Computed values

PbCdSeTe [No. 160], (11-20) surface, 6.5 Å thick film
functional: LDA
E_vac − E_CBM: 3.6 eV

Ga2AlNP2, slab model of the (010) surface, around 7 Å in thickness, indices relative to the ordered structure's axes, outermost P exchanged for As
functional: SCAN
E_vac − E_CBM: 3.6 eV